r²SCAN on HSE06 geometries predicts that a H_i-V_B pair in boron nitride in F-43m (charge +1, spin 3/2, about C3v symmetry, nucleus: B with 4 N at 1.55 to 1.56 Å, 3.12 Å from the atom with the most spin, mean of 3 alike) (remark: a state with opposed spins is lower; not HSE06's ground state) has a ¹¹B quadrupolar coupling constant CQ of 0.21 MHz and a Voronoi spin population of the atom of 0.001 electrons.